DFT results

[TPSSh] MgBe3Cd2Se6 [P1] (remark: doubtful: it includes the strain energy of another functional's geometry): enthalpy of mixing ΔH_mix from the Cc end members Be2CdSe3 and Mg2CdSe3 = 21.55 meV per atom